Calculated properties

- α-cristobalite SiO2(101) with 4.9 single silanols per nm², reaction O-AlMe2* + Me2NNH2 → O-AlMe(NHNMe2)* + CH4 (co-reactant's ligand exchange; following O-H* + AlMe3 → O-AlMe2* + CH4; the grafted Al is bonded to one O and one OH of the surface), 1.63 nm² cell: HSE06-D3(BJ)//r2SCAN+rVV10 (remark: r2SCAN+rVV10 missed its lab check on barriers) E_act (adsorbed reactants → TS) 0.85 eV, transition-state energy relative to the separated reactants -0.36 eV, activation barrier for the reverse reaction, starting from the adsorbed products 0.60 eV